Simulation summary

compound; symmetry; method; result
ordered Ba2.5Sr0.5Pt2; C2/m; r2SCAN; "magnetisation μ0M 0.018 T; spin polarization at the Fermi level -21 %"
TiVO4; P21/c; r2SCAN+U; magnetisation μ0M 0.18 T
Sn3TaTi6; P2_1/m; r2SCAN; "magnetisation μ0M 0.036 T; spin polarization at the Fermi level -14 %"
PdCo4Zr; F-43m; r2SCAN; "magnetisation μ0M 0.93 T; spin polarization at the Fermi level -66 %"
Fe2NbTi3; P4/mmm; r2SCAN; "magnetisation μ0M 0.049 T; spin polarization at the Fermi level 31 %"
Cr3SeI6Br; P3m1; r2SCAN+U+rVV10; magnetisation μ0M 0.31 T
NiPu2HfS5; Cmc21; r2SCAN; "magnetisation μ0M 0.67 T; spin polarization at the Fermi level 79 %"
Cu2NaTeCl8; P-1; r2SCAN+U+rVV10; magnetisation μ0M 0.040 T
VNp3K2O12; C2/m; r2SCAN; magnetisation μ0M 0.076 T
HfNiAsO6; P4_2nm; r2SCAN+U; magnetisation μ0M 0.12 T
GaRhNiTa; I-4m2; r2SCAN; "magnetisation μ0M 0.21 T; spin polarization at the Fermi level -15 %"
La5In2Bi; I4/mcm; r2SCAN; "magnetisation μ0M 0.005 T; spin polarization at the Fermi level 7 %"
tennantite (Cu12As4S13); -; r2SCAN; "magnetisation μ0M 0.039 T; spin polarization at the Fermi level -54 %"
HfZrCo2; P4/mmm; r2SCAN; "magnetisation μ0M 0.35 T; spin polarization at the Fermi level 59 %"
Pd12Te; P-1; r2SCAN; "magnetisation μ0M 0.14 T; spin polarization at the Fermi level -49 %"
MnGe5Cl12; C2/m; r2SCAN+U+rVV10; magnetisation μ0M 0.13 T
FeCuBi2O6; R3; r2SCAN+U; magnetisation μ0M 0.29 T
Ba2UNpS6; P21/c; r2SCAN+rVV10; magnetisation μ0M 0.21 T
IrNi3; C2/m; r2SCAN; "magnetisation μ0M 0.69 T; spin polarization at the Fermi level -48 %"
Fe5Ti; Cmmm; r2SCAN; "magnetisation μ0M 1.67 T; spin polarization at the Fermi level -46 %"
Eu2Ca2P2O; I4/mmm; r2SCAN; "magnetisation μ0M 1.03 T; spin polarization at the Fermi level 97 %"
VCu2Cs2Te4; C222; r2SCAN+rVV10; "magnetisation μ0M 0.041 T; spin polarization at the Fermi level 100 %"
Hf2ScBa3O9; P-3m1; r2SCAN; "magnetisation μ0M 0.053 T; spin polarization at the Fermi level -93 %"
Cr4InGaC2; P-6m2; r2SCAN; "magnetisation μ0M 0.049 T; spin polarization at the Fermi level 33 %"